Simulation summary

Formula, System, Theory, Remark, Core-level Hf 4f7/2 binding-energy shift (relative to the substrate's own line) [eV], Initial-state part of the Hf 4f7/2 shift (relative to the substrate's own line) [eV], Final-state (screening) part of the Hf 4f7/2 shift (relative to the substrate's own line) [eV]
clean m-HfO2(-111), "surface Hf atom (bonded to 6 O, and to F of the adsorbate; 1.2 Å below the adsorbate-free surface's top heavy atom) beside intact adsorbed hexafluorobutadiene, surface concentration Γ = 0.76 nm⁻²", r²SCAN ΔSCF on r²SCAN+rVV10 geometries, "its lab check passed, but had no case like this; at best metastable, as a reacted form is lower; less sure for a transition metal in a compound", 0.32, 0.23, 0.09